Within r2SCAN, Sr2CdIrO6 (P21/c, No. 14) is found to have a net magnetic moment of 0.00 μB per atom.